DFT-LDA run on TaAl [Cmmm] finished: DOS near E_F (about ±0.2 eV) = 0.356 states/eV per atom, mean Fermi velocity ⟨v_F⟩ = 5.614 10⁵ m/s
PBE+D3 run on indium metal (In) [Im-3m] finished: DOS near E_F (about ±0.2 eV) = 0.469 states/eV per atom, mean Fermi velocity ⟨v_F⟩ = 14.71 10⁵ m/s
GGA-PBEsol run on Cr3Se4 [C2/m] finished: DOS near E_F (about ±0.2 eV) = 0.406 states/eV per atom, spin polarization around the Fermi energy = 17.13 %, largest on-site spin moment = 2.929 Bohr magnetons; vs experiment: ordered moment 3 μB (for Cr, 4.2 K, Cr II site)
rev-vdW-DF2 run on MnFeSe2 [P-4m2] finished: DOS near E_F (about ±0.2 eV) = 0.875 states/eV per atom, mean Fermi velocity ⟨v_F⟩ = 2.354 10⁵ m/s, spin polarization around the Fermi energy = 6.69 %, largest on-site spin moment = 1.647 Bohr magnetons
DFT-LDA run on ScGa3C3 [P-6m2], (11-20) surface plane, 3.4 Å thick film finished: DOS near E_F (about ±0.2 eV) = 0.474 states/eV per atom
BLYP run on Ni2AgSn [Fm-3m], (110) surface plane, 6.5 Å thick film finished: DOS near E_F (about ±0.2 eV) = 0.736 states/eV per atom
DFT-LDA run on TiMoFe2 [P4/mmm] finished: DOS near E_F (about ±0.2 eV) = 1.009 states/eV per atom, mean Fermi velocity ⟨v_F⟩ = 2.699 10⁵ m/s, spin polarization around the Fermi energy = 37.45 %, largest on-site spin moment = 0.951 Bohr magnetons
RPBE run on WC-type niobium mononitride [P-6m2] finished: DOS near E_F (about ±0.2 eV) = 0.113 states/eV per atom
GGA-PBEsol run on WMo5 [P2/m] finished: DOS near E_F (about ±0.2 eV) = 0.583 states/eV per atom
GGA-PBEsol run on hcp Mn [P63/mmc] finished: DOS near E_F (about ±0.2 eV) = 1.367 states/eV per atom, mean Fermi velocity ⟨v_F⟩ = 3.218 10⁵ m/s
GGA-PBE run on L12 Pd3Fe [Pm-3m], (111) surface, 11.0 Å film (remark: doubtful) finished: DOS near E_F (about ±0.2 eV) = 0.904 states/eV per atom, spin polarization around the Fermi energy = -39.83 %
GGA-PBEsol run on IrPd [P4/mmm], (110) surface plane, 7.8 Å thick film finished: DOS near E_F (about ±0.2 eV) = 1.429 states/eV per atom
r²SCAN run on wolfram (W), thin (110)-oriented layer, with a thickness of about 9 Å finished: DOS near E_F (about ±0.2 eV) = 0.665 states/eV per atom
PW91 run on IrInBi [F-43m], (110) surface plane, 9.1 Å thick film finished: DOS near E_F (about ±0.2 eV) = 0.554 states/eV per atom
r²SCAN run on TaWMoP3 [P3m1], (11-20) surface plane, 4.8 Å thick film finished: DOS near E_F (about ±0.2 eV) = 0.427 states/eV per atom
GGA-PBE run on rock-salt TiN [Fm-3m], (001) surface, 8.5 Å film finished: DOS near E_F (about ±0.2 eV) = 0.571 states/eV per atom
r²SCAN run on α-elemental iron, (001) surface plane, 8.5 Å thick film finished: DOS near E_F (about ±0.2 eV) = 0.600 states/eV per atom, spin polarization around the Fermi energy = -55.44 %, largest on-site spin moment = 3.182 Bohr magnetons
PBE+D3(BJ) run on CuSnO2 [P4mm] finished: DOS near E_F (about ±0.2 eV) = 0.436 states/eV per atom, mean Fermi velocity ⟨v_F⟩ = 3.379 10⁵ m/s
DFT-LDA run on TiNbGa2 [Pmmm], (110) surface, 11.4 Å film finished: DOS near E_F (about ±0.2 eV) = 0.898 states/eV per atom
GGA-PBEsol run on AgInBi [Imm2], (010) surface, 4.2 Å film finished: DOS near E_F (about ±0.2 eV) = 0.759 states/eV per atom
GGA-PBEsol run on Cd2SSe [P4/nmm] finished: DOS near E_F (about ±0.2 eV) = 0.149 states/eV per atom
GGA-PBEsol run on C54 TiSi2 [Fddd], (001) surface, 4.2 Å film finished: DOS near E_F (about ±0.2 eV) = 0.779 states/eV per atom
GGA-PBEsol run on Fe5Co4Ni [P4/mmm], (110) surface plane, 4.0 Å thick film finished: DOS near E_F (about ±0.2 eV) = 0.762 states/eV per atom, spin polarization around the Fermi energy = -49.79 %, largest on-site spin moment = 2.828 Bohr magnetons
GGA-PBE run on Pd2SiGe [Pmc21], (010) surface, 18.5 Å film finished: DOS near E_F (about ±0.2 eV) = 0.371 states/eV per atom
DFT-LDA run on Bi2Te3-type In2Te3 [R-3m] finished: DOS near E_F (about ±0.2 eV) = 0.295 states/eV per atom
GGA-PBEsol run on CoPt2Ni [Pmmm] finished: DOS near E_F (about ±0.2 eV) = 1.177 states/eV per atom, mean Fermi velocity ⟨v_F⟩ = 3.151 10⁵ m/s, spin polarization around the Fermi energy = -47.57 %, largest on-site spin moment = 1.885 Bohr magnetons
GGA-PBEsol run on ZrWTe8 [P422], (110) surface plane, 13.7 Å thick film finished: DOS near E_F (about ±0.2 eV) = 0.355 states/eV per atom
WC run on InGaAsSb [R3m] finished: DOS near E_F (about ±0.2 eV) = 0.092 states/eV per atom
GGA-PBE run on MoSi2-type Au2Al, (110) surface plane, 4.7 Å thick film finished: DOS near E_F (about ±0.2 eV) = 0.372 states/eV per atom
DFT-LDA run on TiGa3, thin (100)-oriented layer, ~8 Å thick, outermost Ga replaced by Si finished: DOS near E_F (about ±0.2 eV) = 0.457 states/eV per atom
DFT-LDA run on ScCoTeSe [P3m1], (11-20) surface, 7.4 Å film finished: DOS near E_F (about ±0.2 eV) = 1.121 states/eV per atom
GGA-PBE run on CrFe4 [C2/m], (100) surface plane, 5.7 Å thick film (remark: doubtful) finished: DOS near E_F (about ±0.2 eV) = 1.095 states/eV per atom, spin polarization around the Fermi energy = -31.85 %, largest on-site spin moment = 2.647 Bohr magnetons